Computed values

Calculations on La(SeO3)F (space group P21/c) with r2SCAN shifted to the HSE06 gap yield a direct absorption onset at α = 1 μm⁻¹ of 5.46 eV, a calculated absorption threshold measured from the band-gap energy of 0.07 eV, a direct absorption onset at α = 10 μm⁻¹ of 5.87 eV, a coefficient of direct absorption for 589 nm light of 0.00 per μm and an ideal solar cell efficiency η (thickness L = 0.5 μm, direct absorption) of 0.0 %. Calculations on As2Hg (space group P-3m1) with r2SCAN+rVV10 yield an effective mass of electrons of 0.20 m_0. Calculations on Co4RuSc (space group F-43m) with DFT-r2SCAN yield a shear modulus G of 69.5 GPa, a Young's modulus of 185 GPa, a ν of 0.33, a mass per unit volume of 8.26 g cm⁻³, an incompressibility K of 187 GPa and an AU of 1.1. Calculations on Pd4Sn3Sr2Zn (space group P-4m2) with DFT-r2SCAN yield a Sn 5p electron count per atom (filled states) of 3.1 and a mean energy of the filled tin 5p states measured from the Fermi level of -2.66 eV. With r2SCAN+rVV10, we obtain for C7H7ClCuNO2 (space group P21/c) a second-order elastic constant C11 of 24.0 GPa, a second-order elastic constant C12 of 8.5 GPa, a second-order elastic constant C13 of 11.8 GPa, a second-order elastic constant C22 of 71.8 GPa, a second-order elastic constant C23 of 20.7 GPa and a second-order elastic constant C33 of 20.7 GPa. Calculations on CaAu2ZnAl2 (space group P-3m1) with DFT-r2SCAN yield a formation energy per atom of -0.5 eV atom⁻¹. With DFT-r2SCAN, we obtain for AlB2-type B2Mn a net magnetic moment μ of 0.0 μ_B/atom. When it is measured, the saturation moment per atom is 0.19 μB (per Mn atom, corrected for Mn3B4 impurity). Calculations on BiLa5S4 (space group I4/mmm) with r2SCAN+rVV10 yield an average interband dielectric loss factor ε″ over the 800–2500 nm band of 8.5. Calculations on BrErH2O2 (space group P21/m) with r2SCAN+rVV10 shifted to the HSE06 gap yield a long-wavelength limit of the optical refractive index n∞ of 1.89, an ion-clamped dielectric constant of 3.56, an index of refraction n for 589 nm light of 1.92, a static electronic birefringence of 0.093, a birefringence (λ = 589 nm) of 0.098 and a V-number of 43. Calculations on Pd5PtY2 (space group Pbam) with DFT-r2SCAN yield a volume per atom of 17 Å³/atom. Calculations on La5MgSc2 (space group I4mm) with DFT-r2SCAN yield a principal EFG component Vzz at the Sc site of 0.88 ×10²¹ V/m², an EFG asymmetry parameter η at the Sc site of 0.15, an unsigned quadrupole coupling constant (QCC) of Sc of 4.66 MHz, a highest nuclear quadrupole resonance frequency of scandium of 0.996 MHz, a principal EFG component Vzz at the Mg site of -0.24 ×10²¹ V/m² and an EFG asymmetry parameter η at the Mg site of 0.00. With DFT-r2SCAN, we obtain for PdScY (space group Pnma) a principal EFG component Vzz at the Y site of 2.02 ×10²¹ V/m², an EFG asymmetry parameter η at the Y site of 0.80, a principal EFG component Vzz at the Sc site of 1.29 ×10²¹ V/m², an EFG asymmetry parameter η at the Sc site of 0.47, an unsigned quadrupole coupling constant (QCC) of Sc of 6.87 MHz and a highest nuclear quadrupole resonance frequency of scandium of 1.44 MHz. With DFT-r2SCAN, we obtain for NaO8S2Tl (space group C2/m) a principal EFG component Vzz at the Na site of -1.04 ×10²¹ V/m², an EFG asymmetry parameter η at the Na site of 0.37, an unsigned quadrupole coupling constant (QCC) of Na of 2.60 MHz, a highest nuclear quadrupole resonance frequency of sodium of 1.33 MHz, a principal EFG component Vzz at the Tl site of 3.39 ×10²¹ V/m² and an EFG asymmetry parameter η at the Tl site of 0.28. Calculations on baryte (BaO4S) with DFT-r2SCAN yield an effective mass of electrons of 0.51 m_0. Calculations on CdDy2Ge4O12 (space group P-1) with DFT-r2SCAN (remark: 4f levels left out) yield a calculated Eg (direct) of 3.62 eV. Calculations on K2PuS4Sc (space group P2/m) with r2SCAN+rVV10 yield a formation energy per atom of -2.0 eV atom⁻¹.